DFT results

Task: estimate the DFT (PBE) result for Pb2Pd (101) (I4/mcm, no. 140) (4.5 Å thick).
Answer: surface energy γ 0.47 J m-2